DFT results

a TiPtGe(110) [F-43m]/Ge(110) [Fd-3m] stack was studied in r2SCAN+rVV10 with HSE06 band edges, where its valence offset (film less substrate) equals 0.0516 eV and its conduction offset (film less substrate) equals 0.885 eV.
a Si2CN4(100) [Aea2]/Na3OCl(100) [Pm-3m] stack was studied in r2SCAN+rVV10 with HSE06 band edges, where its valence offset (film less substrate) equals -0.273 eV and its conduction offset (film less substrate) equals 1.83 eV.
Pnma SrGd2O4(100) on Fd-3m Si(111), fit 2 was studied in r2SCAN+rVV10 with HSE06 band edges (remark: 4f levels left out), where its valence offset (film less substrate) equals -2.16 eV and its conduction offset (film less substrate) equals 1.81 eV.
Within r2SCAN+rVV10 with HSE06 band edges, a SiSe2(010) [Ibam]/TiCoSb(100) [F-43m] stack is found to have a valence offset (film less substrate) of -1.12 eV and a conduction offset (film less substrate) of 0.138 eV.
Within r2SCAN+rVV10 with HSE06 band edges, I-42m Cu2CdSiTe4(103) on F-43m AlSb(110), fit 2 is found to have a valence offset (film less substrate) of 0.141 eV and a conduction offset (film less substrate) of -0.274 eV.
a CsO(011) [Immm]/SiO2(10-10) [P3221] stack was studied in r2SCAN+rVV10 with HSE06 band edges, where its valence offset (film less substrate) equals 3.78 eV and its conduction offset (film less substrate) equals -0.857 eV.
a ZnSnAs2(110) [I-42d]/Ar(100) [Fm-3m] stack, fit 3 was studied in r2SCAN+rVV10 with HSE06 band edges, where its valence offset (film less substrate) equals 5.90 eV and its conduction offset (film less substrate) equals -3.87 eV.
Within r2SCAN+rVV10 with HSE06 band edges, a TiS3(001) [P21/m]/BiVO4(010) [C2/c] stack is found to have a valence offset (film less substrate) of 1.82 eV and a conduction offset (film less substrate) of -0.236 eV.
Within r2SCAN+rVV10 with HSE06 band edges, a RhF3(01-12) [R-3c]/CuBS2(101) [I-42d] stack is found to have a valence offset (film less substrate) of -1.16 eV and a conduction offset (film less substrate) of -0.698 eV.
Within r2SCAN+rVV10 with HSE06 band edges, an Ag2BaSnSe4(100) [I222]/AgCuS(110) [Cmcm] stack is found to have a valence offset (film less substrate) of 0.0839 eV and a conduction offset (film less substrate) of -0.172 eV.
Within r2SCAN+rVV10 with HSE06 band edges, R-3m RbLaO2(10-14) on P42/mnm SnO2(100) is found to have a valence offset (film less substrate) of 2.49 eV and a conduction offset (film less substrate) of 4.38 eV.
Within r2SCAN+rVV10 with HSE06 band edges, an YNiSb(110) [F-43m]/CuGaSe2(110) [I-42d] stack is found to have a valence offset (film less substrate) of 0.548 eV and a conduction offset (film less substrate) of -0.415 eV.
a CaTe(100) [Fm-3m]/BaTe(100) [Fm-3m] stack was studied in r2SCAN+rVV10 with HSE06 band edges, where its valence offset (film less substrate) equals 0.161 eV and its conduction offset (film less substrate) equals 0.141 eV.
Within r2SCAN+rVV10 with HSE06 band edges, Pm-3m Sr3BiN(110) on P42/mmc PtS(101) is found to have a valence offset (film less substrate) of 1.01 eV and a conduction offset (film less substrate) of 0.173 eV.
Within r2SCAN+rVV10 with HSE06 band edges, a HfS2(0001) [P-3m1]/KBr(100) [Fm-3m] stack is found to have a valence offset (film less substrate) of -0.291 eV and a conduction offset (film less substrate) of -3.96 eV.
Within r2SCAN+rVV10 with HSE06 band edges, a NaAlF4(010) [Cmcm]/InP(110) [F-43m] stack is found to have a valence offset (film less substrate) of -4.26 eV and a conduction offset (film less substrate) of 3.65 eV.
Within r2SCAN+rVV10 with HSE06 band edges, a KrF2(112) [I4/mmm]/BeS(110) [F-43m] stack is found to have a valence offset (film less substrate) of -1.78 eV and a conduction offset (film less substrate) of -1.21 eV.
a MoSe2(0001) [P63/mmc]/Sr3Ti2O7(001) [I4/mmm] stack was studied in r2SCAN+rVV10 with HSE06 band edges, where its valence offset (film less substrate) equals 0.0224 eV and its conduction offset (film less substrate) equals -2.03 eV.
Within r2SCAN+rVV10 with HSE06 band edges, an As2Te3(201) [C2/m]/InGaSb2(001) [P-4m2] [zincblende (100)] stack is found to have a valence offset (film less substrate) of -0.750 eV and a conduction offset (film less substrate) of -0.198 eV.
an InF3(01-12) [R-3c]/MoSe2(0001) [P63/mmc] stack was studied in r2SCAN+rVV10 with HSE06 band edges, where its valence offset (film less substrate) equals -5.17 eV and its conduction offset (film less substrate) equals -0.129 eV.
Within r2SCAN+rVV10 with HSE06 band edges, an AlN(11-20) [P63mc]/BiVO4(010) [C2/c] stack is found to have a valence offset (film less substrate) of 0.218 eV and a conduction offset (film less substrate) of 2.72 eV.
Within r2SCAN+rVV10 with HSE06 band edges, a Sb2S3(100) [Pnma]/Cu2SiSe3(010) [Cc] stack is found to have a valence offset (film less substrate) of -1.04 eV and a conduction offset (film less substrate) of -0.668 eV.
Within r2SCAN+rVV10 with HSE06 band edges, a ZnSe2(100) [Pa-3]/TaON(11-1) [P21/c] stack is found to have a valence offset (film less substrate) of 1.73 eV and a conduction offset (film less substrate) of 0.310 eV.
Within r2SCAN+rVV10 with HSE06 band edges, a HfPdSn(110) [F-43m]/ZrSiO4(100) [I41/amd] stack, fit 3 is found to have a valence offset (film less substrate) of 4.59 eV and a conduction offset (film less substrate) of -1.32 eV.
Within r2SCAN+rVV10 with HSE06 band edges, I-4 ZnGa2Te4(001) on Fd-3m Si(100), fit 2 is found to have a valence offset (film less substrate) of -0.336 eV and a conduction offset (film less substrate) of 0.0876 eV.
Within r2SCAN+rVV10 with HSE06 band edges, Pnma NdBO3(101) on Pca21 HfO2(100) (remark: 4f levels left out) is found to have a valence offset (film less substrate) of 0.917 eV and a conduction offset (film less substrate) of 1.30 eV.
a TlF(001) [Pbcm]/MgAl2Se4(0001) [R-3m] stack was studied in r2SCAN+rVV10 with HSE06 band edges, where its valence offset (film less substrate) equals -0.873 eV and its conduction offset (film less substrate) equals 0.663 eV.
Within r2SCAN+rVV10 with HSE06 band edges, P21/c LaTaO4(001) on P-4m2 Si3Ge(112) [diamond structure (110)], fit 2 is found to have a valence offset (film less substrate) of -3.18 eV and a conduction offset (film less substrate) of 0.993 eV.
Within r2SCAN+rVV10 with HSE06 band edges, a CaMg2N2(0001) [P-3m1]/BN(0001) [P63/mmc] stack is found to have a valence offset (film less substrate) of 3.85 eV and a conduction offset (film less substrate) of 1.64 eV.
Within r2SCAN+rVV10 with HSE06 band edges, P21/c GeS2(001) on Fm-3m NaH(100) is found to have a valence offset (film less substrate) of -1.96 eV and a conduction offset (film less substrate) of -3.40 eV.
R-3m Bi2Se3(0001) on I41/a BaWO4(112) was studied in r2SCAN+rVV10 with HSE06 band edges, where its valence offset (film less substrate) equals 2.25 eV and its conduction offset (film less substrate) equals -3.75 eV.
Within r2SCAN+rVV10 with HSE06 band edges, a CaTe(100) [Fm-3m]/BaTiO3(100) [Amm2] stack is found to have a valence offset (film less substrate) of 3.18 eV and a conduction offset (film less substrate) of 1.68 eV.